Simulation summary

Calculations on an O vacancy near the interface of amorphous HfO2 on amorphous Al2O3 (0.9 Å into the amorphous Al2O3 from interface 1, total charge 0, reaction: the O vacancy + H2 → 2 H on its cations) with r²SCAN+rVV10 (remark: one path at one site in one model; not checked against measurements) yield an initial-state energy relative to the isolated neutral site and gas-phase H<sub>2</sub> of 0.58 eV and an E<sub>TS</sub> relative to neutral site + H<sub>2</sub>(g) of 0.74 eV.